Computed values

Formula & Symmetry & Method & Result \\
\hline
YIr2Si & I41/amd & DFT-r2SCAN & electric field gradient (EFG) V$_{zz}$ at yttrium nuclei -3.15 ×10²¹ V/m²; electric field gradient asymmetry η at the yttrium nucleus 0.22; electric field gradient (EFG) V$_{zz}$ at silicon nuclei -2.76 ×10²¹ V/m²; electric field gradient asymmetry η at the silicon nucleus 0.10 \\
La$_2$NiPt & P2$_1$/m & DFT-r2SCAN & DOS at E$_F$ 0.78 per eV per atom \\
La2Ag3Au & Pmm2 & DFT-r2SCAN & ε$_2$^inter(3 eV) 5.1; ε$_2$^inter(5 eV) 6.1 \\
TaNb$_2$Ru$_5$B$_2$ & P4/mbm & DFT-r2SCAN & mean interband ε″ (800–2500 nm) 14 \\